compound & symmetry & functional & mean atomic volume [A^3/atom] \\
\hline
monoclinic Ca4PSe2Br & No. 10 & r2SCAN+rVV10 & 25.9 \\
monoclinic La2NaKBr8 & No. 10 & r2SCAN+rVV10 & 36.3 \\